Computed values

DFT-PBE gives a boron-for-silicon substitution (BSi) (site 3 of 6) in triclinic ordered Si0.5Ge0.5 (No. 1) (1 of 12 replaced) an energy of substitution of 0.95 eV.

DFT-PBE gives a (010) slab of NiFeB (~8 Å thick ({100} of the parent tetragonal lattice)) a magnetic moment of 0.81 Bohr magnetons per atom.

r2SCAN+D3(BJ) predicts that hexagonal ordered InSe0.5S0.5 (No. 187) has a calculated max. energy gap near EF of 0.992 eV and a calculated E_LUMO − E_HOMO of 0.992 eV.

DFT-PBEsol predicts that a neutral interstitial oxygen atom (O_i) in hexagonal cadmium(II) telluride (36-atom host supercell) has a max. displacement of host atoms of 0.999 Å.

HSE06@PBE predicts that a neutral silicon antisite on the carbon site (SiC) (site 4 of 5) in trigonal Hf2Si3C5 (No. 156) (30-atom host supercell) has a calculated max. energy gap near EF of 1.554 eV and a calculated E_LUMO − E_HOMO of 1.554 eV.

DFT-PBEsol gives the (110) surface of RuCoSi4 (C2/m) (10.7 Å film) a surface energy γ of 2.02 J/m^2.

LAK gives a two-dimensional crystal of MoS2 (moly disulfide) a valence band maximum below the vacuum level of 6.16 eV.

PBE+D3(BJ) gives a two-dimensional crystal of trigonal TiSSe (No. 156) (layer count 3) an average nearest-neighbour interatomic distance of 2.451 Å, a thickness between the outermost atoms of 14.56 Å and a mean layer spacing of 5.779 Å.

DFT-PBE gives Si substituting for In in defect stannite ZnIn2Se4 (I-42m) (25% Si) a cell parameter a of 5.905 Å, a c of 11.15 Å, an average nearest-neighbor distance at the 4-coordinate dopant site of 2.330 Å and a ΔV_atom/V_atom of -1.896 %.

PET-OMat-S (machine-learned potential) predicts that a (110) slab of tetragonal TaTe4 (tantalum tetratelluride) (No. 124) (13.8 Å thick layer) has a surface energy γ of 0.14 J/m^2.

DFT (r2SCAN) gives a (001) slab of SnO2 (tin(IV) oxide) (approximately 8 Å thick) a valence band maximum below the vacuum level of 6.72 eV.

r2SCAN+SOC gives rhombohedral ordered Sn0.25Ge0.125Si0.625 (No. 160) a DOS near EF (about ±0.4 eV) of 0.042 states/eV per atom.